Computed values

- I2OW (No. 64): r2SCAN+rVV10 average volume per atom 31 Å³/atom
- Al3B8CuMn8 (No. 10): r²SCAN density 5.76 g/cm³, energy relative to competing phases 59 meV atom⁻¹, crystal binding energy relative to isolated atoms 4.85 eV per atom, electronic density of states at the Fermi level N(E_F) 0.40 per eV per atom